First-principles data

Calculations on the H_i–Va_C complex in 4H-carborundum (4H host, defect of charge +1 at the C site having 4 Si atoms 1.89 Å away) with r2SCAN meta-GGA yield a Bader charge on a single Si atom at 1.8 Å from the defect centre, the lower of 2 distinct values there of 2.56 e, a Si QTAIM charge (single atom, 1.8 Å from the defect centre, higher-valued of 2 site types there) of 2.66 e, a mean Bader charge on 2 Si atoms at 2.2 Å from the defect centre of 2.00 e, a mean Bader charge on 4 C atoms at 2.8 Å from the defect centre of -2.72 e, a mean Bader charge on 3 C atoms at 3.0 Å from the defect centre of -2.67 e and a C Bader charge (one atom, 3.1 Å from the defect center) of -2.68 e.
Calculations on a surface Si atom (bonded to 3 Si, and to Si of the adsorbate; 0.2 Å below the adsorbate-free surface's top heavy atom) beside the adsorbed product of the step SiMe3(NMe2) → SiMe3* + NMe2* on pristine p(2×2)-reconstructed Si(100) with buckled dimers (areal coverage of 0.85 per square nanometer) with r²SCAN on r²SCAN+rVV10 geometries (remark: the product may have lower forms) yield an initial-state Bader charge of Si (no core hole) of 0.01 e and a q_Bader(Si) with the core hole (hole charge included) of -1.44 e.